DFT results

| Compound | Case | Method | Remark | ¹¹⁵In quadrupolar coupling constant C_Q [MHz] | Quadrupole asymmetry parameter η |
|---|---|---|---|---|---|
| amorphous InGaZnO4 of low density (5.53 g/cm³) | In atom (neighbours O at 2.11, 2.17, 2.18 and 2.27 Å; H at 1.81 Å; nearest metal Zn at 3.00 Å; 1.81 Å from the defect) at an O vacancy holding two H (charge 0; as two H on metals; the missing O was bonded to 4 In; nearest metals In at 2.1 Å, In at 2.3 Å, In at 2.3 Å, In at 2.5 Å and Zn at 3.5 Å) | r2SCAN | such values missed their lab check, which had only other elements; a learned potential made the glass; the structure isn't a minimum in HSE06 | 107 | 0.79 |